{"compound": "oxygen interstitial in low-density a-InGaZnO4 with a density of 4.75 g cm⁻³", "system": "peroxo site (q = 0 geometry), O(1)–In 2.17/2.25 Å, O(2)–Zn 2.09 Å, O(2)–In 2.16 Å", "method": "HSE06 (relaxed in HSE06)", "remark": "a learned potential made the glass; not checked against measurements, and a related check on crystals missed; one site in one model; includes a lasting rearrangement of the glass", "effective electron–electron correlation energy U [eV]": -0.92}